Simulation summary

We ran DFT-HSE06 on alpha-PbO2 in Pbcn (-2.4% uniaxial strain along [100], other dimensions held) and found that its computed minimum direct band gap is 0.326 eV. When Ba2HfO4 (barium hafnium oxide) in I4/mmm is calculated with B3PW91, the computed minimum direct band gap is 5.442 eV. When C3H6N8O in P21/c (at 1 GPa) is calculated with DFT (LDA), the computed minimum direct band gap is 3.063 eV. When PdS2O5 in C2/c (+2.4% biaxial strain in the (010) plane, other dimensions held) is calculated with DFT-HSE06, the computed minimum direct band gap is 2.503 eV.